{"compound": "interstitial O near the interface of amorphous HfO2 on amorphous InGaZnO4", "system": "6.1 Å into the amorphous InGaZnO4 from interface 1, bonded to 1 In + 1 O + 1 Zn at charge 0, bonded to 3 Ga + 1 In at charge -2", "method": "HISS", "remark": "one site in one model; the same calculation in HSE06 missed its lab check", "spacing of the (q/q−1) and (q+1/q) charge transition levels, U_eff = ε(q/q−1) − ε(q+1/q), at q = -1 [eV]": -1.62}
{"compound": "H loss from Si2H6* to give SiH3SiH2* and H* on the Si-terminated (10-12) facet of NbSi2 already carrying 5.2 I adatoms per nm²", "system": "1.53 nm² cell", "method": "harmonic transition-state theory on optB88-vdW//rev-vdW-DF2", "remark": "the same calculation in rev-vdW-DF2 missed its lab check on clean surfaces' barriers; the surface itself rearranges; an adsorbed state may be short-lived; the layer rearranges into a higher form than its reference, and a lower one may exist; no saddle, as the path falls straight to the products", "base-10 logarithm of the forward reaction rate constant in s⁻¹ at 200 °C": 10.0, "base-10 logarithm of the forward reaction rate constant in s⁻¹ at 300 °C": 10.1, "base-10 logarithm of the forward reaction rate constant in s⁻¹ at 400 °C": 10.1}